DFT results

## wurtzite GeSi
r²SCAN results
cell volume per atom: 21.3 A^3/atom